First-principles data

Formula; Space group; Method; Remark; Result
Th2Re2Si2C; C2/m, #12; HSE06 with spin–orbit coupling; -; "intrinsic carrier density at 300 K 2.8e+20 cm^-3; intrinsic carrier density at 600 K 3.6e+20 cm^-3; intrinsic carrier density at 900 K 4.9e+20 cm^-3"
cubic BaBiO3; Fm-3m, #225; r2SCAN with spin–orbit coupling; The undoped crystal's own electrons and holes change the coefficient by 10 μV/K or more up to 10²⁰ per cm³ at 300 K, up to 10²¹ at 600 K and up to 10²¹ at 900 K, and the second set's often at heavier doping and lower temperature too. Those values, of which some even have their sign reversed, hang on the overlap, and on giving electrons and holes the same relaxation time. r2SCAN can close a real gap. HSE06 gives these bands a gap of 0.26 eV; "intrinsic carrier density at 300 K 6.6e+19 cm^-3; intrinsic carrier density at 600 K 1.2e+20 cm^-3; intrinsic carrier density at 900 K 1.8e+20 cm^-3"
Sb2OSe2; C2/m; r2SCAN with spin–orbit coupling; The undoped crystal's own electrons and holes change the coefficient by 10 μV/K or more up to 10¹⁹ per cm³ at 900 K, and the second set's often at heavier doping and lower temperature too. Those values, of which some even have their sign reversed, hang on the gap, and on giving electrons and holes the same relaxation time. r2SCAN usually makes a gap too narrow. HSE06 gives these bands a gap of 1.35 eV; "intrinsic carrier density at 600 K 1.1e+16 cm^-3; intrinsic carrier density at 900 K 6.1e+17 cm^-3"
chalcopyrite In0.5Al0.5As; I-42d, #122; r2SCAN with spin–orbit coupling; -; intrinsic carrier density at 900 K 6.3e+15 cm^-3
RbPt2Se3; R-3m, #166; r2SCAN with spin–orbit coupling; The undoped crystal's own electrons and holes change the coefficient by 10 μV/K or more up to 10¹⁹ per cm³ at 900 K, and the second set's often at heavier doping and lower temperature too. Those values, of which some even have their sign reversed, hang on the gap, and on giving electrons and holes the same relaxation time. r2SCAN usually makes a gap too narrow. HSE06 gives these bands a gap of 1.53 eV; "intrinsic carrier density at 600 K 1.2e+16 cm^-3; intrinsic carrier density at 900 K 6e+17 cm^-3"
PdSe6Br2; P-1, #2; HSE06 with spin–orbit coupling; -; intrinsic carrier density at 900 K 1.8e+16 cm^-3
SrLa2Ta2N6; I4/mmm; r2SCAN with spin–orbit coupling; The undoped crystal's own electrons and holes change the coefficient by 10 μV/K or more up to 10¹⁹ per cm³ at 600 K and up to 10²⁰ at 900 K, and the second set's often at heavier doping and lower temperature too. Those values, of which some even have their sign reversed, hang on the gap, and on giving electrons and holes the same relaxation time. r2SCAN usually makes a gap too narrow. HSE06 gives these bands a gap of 0.85 eV; "intrinsic carrier density at 300 K 3.4e+16 cm^-3; intrinsic carrier density at 600 K 3.4e+18 cm^-3; intrinsic carrier density at 900 K 2e+19 cm^-3"
Ca6Si2O; Fm-3m; HSE06 with spin–orbit coupling; -; "intrinsic carrier density at 600 K 9.8e+16 cm^-3; intrinsic carrier density at 900 K 2.1e+18 cm^-3"
HgCd2Te3; Cc, #9; HSE06 with spin–orbit coupling; -; "intrinsic carrier density at 600 K 7.2e+15 cm^-3; intrinsic carrier density at 900 K 1.5e+17 cm^-3"
SrMgSi; Pnma, #62; r2SCAN with spin–orbit coupling; The undoped crystal's own electrons and holes change the coefficient by 10 μV/K or more up to 10¹⁸ per cm³ at 300 K, up to 10¹⁹ at 600 K and up to 10²⁰ at 900 K, and the second set's often at heavier doping and lower temperature too. Those values, of which some even have their sign reversed, hang on the gap, and on giving electrons and holes the same relaxation time. r2SCAN usually makes a gap too narrow. HSE06 gives these bands a gap of 0.35 eV; "intrinsic carrier density at 300 K 1.3e+17 cm^-3; intrinsic carrier density at 600 K 4.3e+18 cm^-3; intrinsic carrier density at 900 K 2.2e+19 cm^-3"
spinel-type HgAl2Se4; -; r2SCAN with spin–orbit coupling; The undoped crystal's own electrons and holes change the coefficient by 10 μV/K or more up to 10¹⁸ per cm³ at 900 K, and the second set's often at heavier doping and lower temperature too. Those values hang on the gap, and on giving electrons and holes the same relaxation time. r2SCAN usually makes a gap too narrow. HSE06 gives these bands a gap of 1.27 eV; "intrinsic carrier density at 600 K 5.6e+15 cm^-3; intrinsic carrier density at 900 K 1.8e+17 cm^-3"
PtSnS; Pca2_1, #29; HSE06 with spin–orbit coupling; -; "intrinsic carrier density at 600 K 2.7e+15 cm^-3; intrinsic carrier density at 900 K 1.9e+17 cm^-3"
ScSnSe3; Cmc21; r2SCAN with spin–orbit coupling; The undoped crystal's own electrons and holes change the coefficient by 10 μV/K or more up to 10²¹ per cm³ at 300 K, up to 10²¹ at 600 K and up to 10²¹ at 900 K, and the second set's often at heavier doping and lower temperature too. Those values, of which some even have their sign reversed, hang on the overlap, and on giving electrons and holes the same relaxation time. r2SCAN can close a real gap. HSE06 gives these bands no gap; "intrinsic carrier density at 300 K 1.7e+21 cm^-3; intrinsic carrier density at 600 K 1.7e+21 cm^-3; intrinsic carrier density at 900 K 1.7e+21 cm^-3"
MgSb2Te4; R-3m; HSE06 with spin–orbit coupling; -; "intrinsic carrier density at 300 K 2.7e+14 cm^-3; intrinsic carrier density at 600 K 1.3e+17 cm^-3; intrinsic carrier density at 900 K 1.8e+18 cm^-3"
Be2Si2AsP3; C2; r2SCAN with spin–orbit coupling; -; "intrinsic carrier density at 600 K 2.4e+14 cm^-3; intrinsic carrier density at 900 K 3.1e+16 cm^-3"
BaSrMgP2; Cmc2_1, #36; HSE06 with spin–orbit coupling; -; intrinsic carrier density at 900 K 2.7e+15 cm^-3
TbCoSi3; I4mm, #107; r2SCAN with spin–orbit coupling; The undoped crystal's own electrons and holes change the coefficient by 10 μV/K or more up to 10²¹ per cm³ at 300 K, up to 10²¹ at 600 K and up to 10²¹ at 900 K, and the second set's often at heavier doping and lower temperature too. Those values, of which some even have their sign reversed, hang on the overlap, and on giving electrons and holes the same relaxation time; "intrinsic carrier density at 300 K 3.6e+21 cm^-3; intrinsic carrier density at 600 K 3.6e+21 cm^-3; intrinsic carrier density at 900 K 3.7e+21 cm^-3"
Ba2SnTe2S2; P2_1/m, #11; HSE06 with spin–orbit coupling; -; "intrinsic carrier density at 600 K 1.1e+14 cm^-3; intrinsic carrier density at 900 K 1.5e+16 cm^-3"
Na2HgPb; F-43m, #216; r2SCAN with spin–orbit coupling; The undoped crystal's own electrons and holes change the coefficient by 10 μV/K or more up to 10²⁰ per cm³ at 300 K, up to 10²¹ at 600 K and up to 10²¹ at 900 K, and the second set's often at heavier doping and lower temperature too. Those values, of which some even have their sign reversed, hang on the overlap, and on giving electrons and holes the same relaxation time. r2SCAN can close a real gap. HSE06 gives these bands no gap; "intrinsic carrier density at 300 K 3.9e+20 cm^-3; intrinsic carrier density at 600 K 4.2e+20 cm^-3; intrinsic carrier density at 900 K 4.6e+20 cm^-3"
AgCuIn2Sn2S8; Imm2, #44; r2SCAN with spin–orbit coupling; The undoped crystal's own electrons and holes change the coefficient by 10 μV/K or more up to 10¹⁸ per cm³ at 600 K and up to 10¹⁹ at 900 K, and the second set's often at heavier doping and lower temperature too. Those values, of which some even have their sign reversed, hang on the gap, and on giving electrons and holes the same relaxation time. r2SCAN usually makes a gap too narrow. HSE06 gives these bands a gap of 1.38 eV; "intrinsic carrier density at 600 K 7.7e+16 cm^-3; intrinsic carrier density at 900 K 1.9e+18 cm^-3"
LiMoS2; P-1; HSE06 with spin–orbit coupling; -; intrinsic carrier density at 900 K 4e+16 cm^-3
Y3In3ZrSe8; R-3m, #166; r2SCAN with spin–orbit coupling; The undoped crystal's own electrons and holes change the coefficient by 10 μV/K or more up to 10¹⁸ per cm³ at 300 K, up to 10¹⁹ at 600 K and up to 10¹⁹ at 900 K, and the second set's often at heavier doping and lower temperature too. Those values hang on the gap, and on giving electrons and holes the same relaxation time. r2SCAN usually makes a gap too narrow. HSE06 gives these bands a gap of 0.48 eV; "intrinsic carrier density at 300 K 2e+17 cm^-3; intrinsic carrier density at 600 K 4.1e+18 cm^-3; intrinsic carrier density at 900 K 1.5e+19 cm^-3"
SiTe; Cmc2_1, #36; r2SCAN with spin–orbit coupling; The undoped crystal's own electrons and holes change the coefficient by 10 μV/K or more up to 10¹⁸ per cm³ at 600 K and up to 10¹⁹ at 900 K, and the second set's often at heavier doping and lower temperature too. Those values, of which some even have their sign reversed, hang on the gap, and on giving electrons and holes the same relaxation time. r2SCAN usually makes a gap too narrow. HSE06 gives these bands a gap of 0.91 eV; "intrinsic carrier density at 300 K 1.7e+14 cm^-3; intrinsic carrier density at 600 K 2.2e+17 cm^-3; intrinsic carrier density at 900 K 3.2e+18 cm^-3"
hexagonal GeSb4Te7; P-3m1, #164; r2SCAN with spin–orbit coupling; The undoped crystal's own electrons and holes change the coefficient by 10 μV/K or more up to 10¹⁸ per cm³ at 300 K, up to 10¹⁹ at 600 K and up to 10²⁰ at 900 K, and the second set's often at heavier doping and lower temperature too. Those values hang on the gap, and on giving electrons and holes the same relaxation time. r2SCAN usually makes a gap too narrow. HSE06 gives these bands a gap of 0.10 eV; "intrinsic carrier density at 300 K 7.3e+17 cm^-3; intrinsic carrier density at 600 K 6.1e+18 cm^-3; intrinsic carrier density at 900 K 2.3e+19 cm^-3"